Computed values

CuCo3V2 in Amm2 by PET-OMat-S (machine-learned potential) → min. optical phonon freq. at Γ (imag. as negative) 19.03 1/cm